Formula & Space group & Functional & Result \\
\hline
SrLaFeSnO$_6$ & Pc & r²SCAN+U & computed band gap 2.79 eV \\
BaRe$_2$P$_2$ & I4/mmm & r2SCAN meta-GGA & energy of formation -0.63 eV/atom \\
BiKCs₂F₆ & Fm3̄m & r2SCAN meta-GGA & density 4.73 g/cm³; cohesive energy 3.83 eV/atom \\
Cu$_6$TaNbS$_8$ & F$\bar{4}$3m & r2SCAN meta-GGA & energy of formation -0.72 eV/atom \\
ScHfB & P$\bar{3}$m1 & r2SCAN meta-GGA & energy of formation -0.47 eV/atom \\
LiSrCoO$_3$ & P4/mmm & r²SCAN+U & largest atomic moment 2.21 μB; magnetisation 0.08 T; size of the spin polarisation at Fermi level 25 %; lead of parallel spins over the best other order -6.6 meV per magnetic atom \\
EuGa3 & Pm-3m & r2SCAN meta-GGA & largest atomic moment 6.66 μB; magnetisation 0.00 T; size of the spin polarisation at Fermi level 0.0 %; lead of parallel spins over the best other order -30 meV per magnetic atom \\
TlAu$_3$I$_4$ & P$\bar{1}$ & r²SCAN+rVV10 & energy above competing phases 39 meV/atom \\